First-principles data

| Compound | Symmetry | Case | Functional | Result |
|---|---|---|---|---|
| Co4P4Se3S | R3 | on the lattice of Rh4P4Se3S | evGW0@PBEsol | theoretical band gap 1.33 eV |
| GaBAs$_2$ | #26 | - | DFT-PBEsol | volume 17.8 Å³/atom |
| Cu3HgTe4 | P-43m | - | SevenNet-l3i5 (machine-learned potential) | bulk modulus 50 GPa |
| Mn$_2$C | #140 | - | DFT-PBEsol | density of states within about 0.2 eV of the Fermi level 0.991 states/eV per atom; spin polarisation near the Fermi level -7.60 %; largest spin moment on one atom 0.288 μB |
| Mg$_7$MnO$_8$ | #123 | +1% uniaxial strain along [110] | HSE06+BSE | binding energy of the lowest direct exciton 0.851 eV; reflectance at 589 nm 7.781 %; refractive index at 589 nm 1.774 |
| Ca$_5$Au$_4$Ga | #123 | - | DFT-r2SCAN | theoretical band gap 0.00 eV |
| Ni$_2$AuZn | #123 | at 2.5 GPa | MVS | net moment 0.17 μB/atom |
| Cd3Be2Se3Te2 | R3m | at 4 GPa | SevenNet-0 (machine-learned potential) | volume 20.6 Å³/atom |